We ran WC on Ba3 Ca1 Cl4 F4 in I4mm, tetragonal and found that its E_mix (ref. CaFCl and BaFCl, both P4/nmm) is 24.13 meV atom⁻¹.
When Ba1 Ca1 Cl2 F2 in Imma, orthorhombic is calculated with WC (remark: doubtful: the cell and its end members may not have kept one structure), the E_mix (ref. CaFCl and BaFCl, both P4/nmm) is 38.27 meV atom⁻¹.